Computed values

Compound	Symmetry	Case	Theory	Remark	Result
Ba4AgIn intermetallic	No. 123	(1 0 1) surface plane, 7.9 Å film	GGA-PBEsol	-	work function 2.41 eV
Pb4SnSSe4	No. 12	-	HSE	-	computed smallest direct gap 0.510 eV
Mg2Cd4SSe5	No. 6	neutral Se vacancy (site 3 of 5), 48-atom cell	HSE	-	mean outward shift of the defect site's first shell of neighbours -0.308 Å; largest shift of a host atom 0.646 Å
ordered Mg0.5Hg0.5S	No. 31	-	PBEsol+D3	doubtful: it includes the strain energy of another functional's geometry	formation energy -0.86 eV per atom
Mg2CdZnO4 (magnesium cadmium zinc oxide)	No. 8	(0 1 0) surface plane, 5.0 Å film	MACE-MPA-0 (machine-learned potential)	-	surface energy 1.03 J/m²
Mg8Al15Ge	C2	-	TPSS	-	density of states within about 0.4 eV of the Fermi level 0.431 states/eV per atom
SrZn4O5 (strontium zinc oxide)	No. 12	-	LDA	-	computed band gap 1.19 eV
ZrTiSn intermetallic	No. 139	-	LDA	-	computed band gap 0.00 eV
Ge4SeTe3	Cm	neutral Te vacancy (site 1 of 3), 32-atom cell	PBEsol0	-	computed widest gap near the Fermi level 1.145 eV; computed gap between filled and empty levels 1.145 eV
IrRh4 intermetallic	-	thin (110)-oriented layer, about 8 Å thick ({210} on the underlying cubic axes), with Pt for the outermost Rh	HSE12s	-	density of states within about 0.2 eV of the Fermi level 0.987 states/eV per atom
K4Ag3AuC8	Fmmm	-	HSE	-	energy of mixing from KAgC2 and KAuC2 in the P42/mmc structure -0.334 meV/atom
Fe3Co2Pd intermetallic	No. 123	(1 1 0) surface plane, 7.7 Å film	HSE	-	density of states within about 0.2 eV of the Fermi level 0.157 states/eV per atom; spin polarisation near the Fermi level 8.99 %; largest spin moment on one atom 3.418 μB
Mg3Pb5S8 (magnesium lead sulfide)	No. 38	neutral Pb vacancy (site 2 of 4), 32-atom cell	GGA-PBEsol	-	computed widest gap near the Fermi level 1.099 eV; computed gap between filled and empty levels 0.000 eV
MgPtAl5 intermetallic	No. 123	Zn on the Al site (11-fold site), 1 in 20	AM05	-	density of states within about 0.4 eV of the Fermi level 0.341 states/eV per atom
Bi10Te3 (bismuth telluride)	No. 166	neutral Bi vacancy (site 2 of 5), 52-atom cell, Bi-rich	r²SCAN	doubtful: it includes the strain energy of another functional's geometry	formation energy 1.52 eV
Y2Ni4ZnGe3	C222	-	GGA-PBEsol	-	density of states within about 0.4 eV of the Fermi level 0.667 states/eV per atom